Q: What does B2GP-PLYP-D3(BJ)//ωB97X-D3(BJ) give for the gas-phase dissociative ionization e⁻ + SnH3(CF3) → SnH3⁺ + CF3 + 2 e⁻ (remark: not checked against measurements)?
A: The thermodynamic threshold energy at 0 K is 10.37 eV.

Task: estimate the DD-r2SCAN result for C_O in monoclinic Ga2O3 (ground-state configuration in each charge state) (remark: not checked against measurements).
Answer: trace of the relaxation volume tensor for q = +4, E_F at the VBM 9.7 Å3, relaxation volume of the defect with charge +4, electron chemical potential at the CBM 38.4 Å3, strain derivative of the defect formation energy, dE_f/dε, for biaxial tension in the (001) plane, q = +4, E_F at the VBM -116 meV/% and linear coefficient of E_f(ε) for uniaxial stress in the [100] direction, ε > 0 in tension, charge state +4, ε_F at the VBM -53 meV/%

Task: estimate the DD-PBE0 on HSE06 geometries result for the F_i-Si_Ga complex in ZnGaInO4 [P2/m] (row-wise ordering of Ga and Zn, pseudo-C1 defect with charge q = +1 and electron spin S = 1/2) (remark: a lower, rearranged state exists).
Answer: total spin-up minus spin-down population of the F atoms 0.03 electrons, total spin-up minus spin-down population of the Ga atoms -0.01 electrons, total spin-up minus spin-down population of the In atoms 0.00 electrons, total spin-up minus spin-down population of the O atoms 0.97 electrons, total spin-up minus spin-down population of the Si atoms 0.00 electrons and total spin-up minus spin-down population of the Zn atoms 0.01 electrons

Q: What does r2SCAN+rVV10 give for the reaction MoCl5 → MoCl4* + Cl* at a full inhibitor layer of 3-hexyne (bound by hexyne → C6H9* + ½ H2; 3.4 per nm²) on bare (110) face of tungsten (1.48 nm² periodic slab model) (remark: the inhibitors move aside, over an unknown barrier)?
A: The q_Bader of the reacting Mo atom at the transition state is 0.96 e and the q_Bader of the reacting Cl atom at the transition state is -0.59 e.

Q: What does PBEsol ΔSCF on r2SCAN+rVV10 geometries give for a surface N atom (bonded to H and Si, and to Si of the adsorbate; donating an H bond to N; level with the adsorbate-free surface's top heavy atom) beside the adsorbed product of the step N-SiH3* + H → N-SiH2* + H2 (earlier: SiH3(NiPr2) binds at N-H and loses NiPr2 as HNiPr2) on NH2/NH-terminated β-Si3N4(0001) with 6.0 NH2 nm⁻² and 6.0 NH nm⁻² (surface concentration Γ = 0.67 nm⁻²) (remark: its lab check passed, but had no case like this; the product may have lower forms)?
A: The N 1s core-level binding energy (CLBE, from the surface's pre-adsorption vacuum level, aligned to one measured peak) is 401.65 eV and the nitrogen 1s core-electron binding energy shift (ΔCEBE) from the same level in the substrate is 1.10 eV.

Q: What does r2SCAN give for fcc Ir Σ3(112)[1-10] symmetrical tilt grain boundary with Mn solute (1 solute atom per 0.72 nm²) (remark: this method missed its lab check)?
A: The ΔE_seg for the most stable segregation site, bulk Ir substitutional reference (negative = attractive) is -0.06 eV.

Q: What does ωB97M-V//r2SCAN+rVV10 give for the reaction Mg* + F* + CH3OH(g) → Mg(OCH3)* + HF(g) at a top Mg atom (originally bonded to 5 F) on (110) surface of MgF2 (in-plane supercell area: 1.58 nm2) (remark: not checked against measurements)?
A: The reaction energy of ligand uptake is 0.61 eV.

Task: estimate the optB88-vdW//r2SCAN+rVV10 result for the reaction RuO4 → RuO3* + O* at a full inhibitor layer of butyl(dimethylamino)dimethylsilane (bound by SiMe2(nBu)(NMe2) → SiC8H20N* + ½ H2; 1.9 per nm²), less one molecule per cell, on bare (0001) face of ruthenium (1.57 nm² periodic slab model) (remark: not checked against measurements; its electronic state is in doubt).
Answer: ΔE_rxn (separated reactants → adsorbed products) -4.92 eV

Task: estimate the LAK on r2SCAN geometries result for H-doped InGaZnO4 (R3m, 2.78% of O sites substituted, 1.4×10²¹ cm⁻³) (crystal with Ga and Zn in separate layers, periodic array of neutral dopants, site beside 1 Ga and 3 Zn, at the undoped r2SCAN lattice, site symmetry m, no spin-orbit coupling) (remark: the same calculation in HSE06 missed its lab check).
Answer: band-filling shift of the absorption edge for as many electrons in the rigid bands of the dopant-free host 1.323 eV, electron effective mass from the plasma frequency (undoped host, rigid bands, same n) 0.466 m₀ and bare plasma frequency ω_p of the pristine host under rigid-band n-type doping to the same carrier density 2.01 eV

Q: What does harmonic transition-state theory on optB88-vdW//rev-vdW-DF2 give for the Mo(OH)Cl4* fragmentation step giving MoCl4* + OH* on an Mo(110) slab (remark: the same calculation in rev-vdW-DF2 missed its lab check on barriers)?
A: The log₁₀ of the forward rate constant k_f (s⁻¹) at 200 °C is 10.3, the log₁₀ of the forward rate constant k_f (s⁻¹) at 300 °C is 10.8, the log₁₀ of the forward rate constant k_f (s⁻¹) at 400 °C is 11.2 and the base-10 logarithm of the per-site reverse rate constant in s⁻¹ at 300 °C and unit coverages is 1.3.

Q: What does PBE0-D3(BJ) give for the gas-phase reaction Hf(NHiPr)(NMe2)3 → Hf(NMe2)3 + NHiPr?
A: The Hf-N internuclear distance to the outgoing ligand in the undissociated reactant is 2.041 Å, the total WMBO to the leaving ligand is 1.00, the relaxed force constant of the dissociating bond is 290 N/m, the QTAIM charge of the leaving ligand in the reactant is -0.61 e and the electronic dissociation energy with fragments kept at their geometries in the reactant is 437 kJ mol⁻¹.

Task: estimate the r2SCAN-D4//PBE0-D3(BJ) result for the gas-phase reaction Sr(OMe)2 → SrH(OMe) + HCHO (remark: not checked against measurements).
Answer: ΔrH(298 K) 254.3 kJ mol⁻¹

Task: estimate the r2SCAN+rVV10 result for one H2 molecule in amorphous Al2SiO5 (at one cell's bottleneck, in a ring of 3 Al, 3 Si and 6 O atoms, centred 1.74 Å from the nearest atom of the undisturbed glass, closest contact H to O 2.06 Å) (remark: a learned potential made the glass).
Answer: distance covered in the barrier-crossing hop 4.0 Å, net displacement of the most displaced host atom in the barrier-crossing event 0.2 Å, E_TS − E(shallower site) for that single hop at coarser settings 0.66 eV and energy barrier for that single jump from its lower-energy side at coarser settings 0.67 eV

Task: estimate the HSE06 ΔSCF on r2SCAN+rVV10 geometries result for a surface O atom (bonded to 5 Al; 2.2 Å below the adsorbate-free surface's top heavy atom; one of 3 alike) beside reacted Cl2 (split into Cl (on O) and Cl (on Al)) on bare α-Al2O3 (0001) substrate (surface concentration Γ = 0.73 nm⁻²) (remark: its lab check passed, but had no case like this; other products may be lower).
Answer: O 1s core-level binding energy (CLBE, from the surface's pre-adsorption vacuum level, aligned to one measured peak) 535.67 eV and oxygen 1s core-electron binding energy shift (ΔCEBE) from the same level in the substrate 0.44 eV

Q: What does r2SCAN+rVV10 give for the reaction [C7H5O2]* + Ru(tmm)(CO)3 → [C7H5O2]Ru(tmm)(CO)2* + CO (Ru(tmm)(CO)3 = tricarbonyl(trimethylenemethane)ruthenium) at a full inhibitor layer of benzoic acid (bound by PhCOOH + OH* → C7H5O2* + H2O; 0.7 per nm²) on methylated amorphous SiO2 with 2.8 Si-CH3/nm² and 1.4 OH/nm² (model of SiOCH) (1.45 nm² periodic slab model) (remark: an unconfirmed saddle; one patch of a glass that a learned potential made; the slab may have a lower form)?
A: The Ru–O distance between the reacting atoms in the transition state is 2.66 Å and the Ru–C distance between the reacting atoms in the transition state is 2.83 Å.

Q: What does scalar-relativistic r2SCAN give for the aluminum–silicon neutral-atom pair in isolation (stationary Si atom bombarded by Al at the stated lab energy, classical treatment, repulsive wall only, lowest state found) (remark: not checked against measurements)?
A: The nuclear stopping power per unit atomic number density at 196 eV is 260 eV Å², the nuclear stopping power per unit atomic number density at 588 eV is 416 eV Å², the nuclear stopping power per unit atomic number density at 1961 eV is 631 eV Å² and the nuclear stopping power per unit atomic number density at 5882 eV is 743 eV Å².

Task: estimate the scalar-relativistic r2SCAN result for the vanadium–arsenic neutral-atom pair in isolation (lowest-energy state found, μ > 0 for As(δ+) polarity).
Answer: dipole at 0.6 Å internuclear separation -4.73 D, dipole at 0.7 Å internuclear separation -4.83 D, dipole at 0.8 Å internuclear separation -4.28 D, dipole at 0.9 Å internuclear separation -3.47 D, dipole at 1 Å internuclear separation 0.05 D and dipole at 1.1 Å internuclear separation -0.91 D

Task: estimate the rev-vdW-DF2//r2SCAN+rVV10 result for HexSH adsorbed on amorphous Si2N2O with 1.7 NH2, 3.4 OH and 3.4 NH per nm² (adsorbed without dissociation, 0.85/nm²) (remark: not checked against measurements; one small patch, and a learned potential made the glass; the surface is metastable, as it has a lower form).
Answer: E_ads (negative for stable adsorption) -0.74 eV

Q: What does DD-PBE0 on HSE06 geometries give for Fe_i in monoclinic HfO2 (-1 charge state, S = 1/2, symmetry close to C1)?
A: The total spin-up minus spin-down population of the Fe atoms is 1.53 electrons, the total spin-up minus spin-down population of the Hf atoms is -0.41 electrons and the total spin-up minus spin-down population of the O atoms is -0.12 electrons.

Task: estimate the B2GP-PLYP-D3(BJ)//ωB97X-D3(BJ) result for the gas-phase ion-pair formation e⁻ + GaCl2(NH2) → GaCl(NH2)⁺ + Cl⁻ + e⁻ (remark: not checked against measurements).
Answer: thermodynamic threshold energy at 0 K 8.23 eV

Task: estimate the HSE06 result for C15 Rh2Lu [Fd-3m] (after r2SCAN structural relaxation).
Answer: ρ₀ × λ, isotropic constant electron mean free path 15.0 ×10⁻¹⁶ Ω m²

Task: estimate the PBE0-D3(BJ) result for the gas-phase reaction Co(EtCp)2 → Co(cyclo[C(CH2)CHCHCHCH])(EtCp) + CH3 (remark: not checked against measurements; a ground state's spin is unsure).
Answer: heat of reaction, ΔH, at 298 K 272.6 kJ mol⁻¹ and entropy change of the reaction at 298 K and 1 bar 149 J/(mol K)

Q: What does r2SCAN-D4//ωB97X-D3(BJ) give for the gas-phase dissociative ionization e⁻ + HiPr-amd → iPr-amd + H⁺ + 2 e⁻ (parent molecule: N,N'-diisopropylacetamidine)?
A: The thermodynamic threshold energy at 0 K is 17.46 eV.

Task: estimate the ωB97M-V//r2SCAN+rVV10 result for PCl3 adsorbed on clean Si(100)-(2×2), primitive cell, buckled dimers (coverage 0.85 per nm², reacted: split into P (on Si) and 3 × Cl (on Si), 3 P-Cl bonds opened) (remark: the same calculation in r2SCAN+rVV10 missed its lab check; other products may be lower).
Answer: reactive chemisorption energy, gas-phase reference (negative = exothermic) -5.53 eV

Q: What does HISS give for F_i in hexagonal GaN (M_tot = 1 μ_B at q = 0, M_tot = 0 μ_B at q = -1) (remark: one charge is never the lowest (negative U))?
A: The generalized coordinate change ΔQ, charge states 0/-1 is 5.82 amu^½ Å and the largest single-atom relaxation between charge states 0 and -1 is 0.57 Å.

Q: What does CCSD(T)//ωB97X-D3(BJ) give for the dissociation of RuOCl4 into RuCl4 and O in the gas phase (remark: not checked against measurements; some of this molecule's thresholds have a large triples correction; a ground state's spin is unsure)?
A: The bond dissociation energy (BDE) at 0 K is 3.49 eV.

Task: estimate the DD-RSH-CAM result for Pt_Zr in t-ZrO2.
Answer: distance between Pt and its nearest neighbor O in the +6 charge state 1.92 Å, Δr(Pt) from the lattice site, q = +6 0.37 Å, distance between Pt and its nearest neighbor O in the +5 charge state 1.92 Å, Δr(Pt) from the lattice site, q = +5 0.39 Å, distance between Pt and its nearest neighbor O in the +4 charge state 1.92 Å and Δr(Pt) from the lattice site, q = +4 0.40 Å

Q: What does CCSD(T)//ωB97X-D3(BJ) give for the gas-phase electron-impact dissociative ionization SnF2(OH) + e⁻ → OH⁺ + SnF2 + 2e⁻ (remark: not checked against measurements)?
A: The thermodynamic threshold energy at 0 K is 14.51 eV.

Task: estimate the r2SCAN result for heavily nitrogen-doped 3C-SiC (F-43m) with 1.56% silicon-site substitution (7.6×10²⁰ cm⁻³) (neutral dopants in a periodic supercell, lattice constants fixed at the undoped r2SCAN values, 3m site symmetry, without SOC) (remark: not checked against measurements).
Answer: doping-induced valence band edge shift (aligned at the host cores) -0.003 eV, spectral weight retained by the valence band edge 83 %, nitrogen character of the valence band edge 0.9 %, VB edge exchange splitting (minority spin minus majority spin) -0.085 eV, E_C(doped) − E_C(undoped) with the host cores aligned 0.058 eV and spectral weight P_Km(k) of the conduction band edge state 94 %

Task: estimate the r2SCAN result for N_O in wurtzite ZnO [P6_3mc] (M_tot = 1 μ_B at q = 0, M_tot = 0 μ_B at q = -1) (remark: this level is far from its measurements; such barriers missed their lab check, and real ones can be far lower).
Answer: classical electron capture barrier at charge 0 from the configuration coordinate diagram 0.00 eV, E_b (Marcus), electron capture, q = 0 0.01 eV and Marcus hole-capture barrier, q = -1 0.02 eV

Q: What does r2SCAN + defect scattering theory give for Hf_Rh in Rh [Fm-3m]?
A: The residual resistivity increase per at.% of defects, dilute limit is 2.70 μΩ cm per at.%.

Task: estimate the dielectric-dependent r2SCAN hybrid on r2SCAN geometries result for Na_i at the C-terminated core of the 90° Shockley partial of a basal-plane dislocation in SiC [P6_3mc] (4H polytype, Burgers vector 1/3⟨1-100⟩, line along ⟨11-20⟩, glide plane (0001), core structure: glide set, with the double-period reconstruction, one defect per 12.3 Å of line) (remark: the same calculation in r2SCAN missed its lab check in Si).
Answer: defect–dislocation binding energy for q = +1, positive for attraction 2.02 eV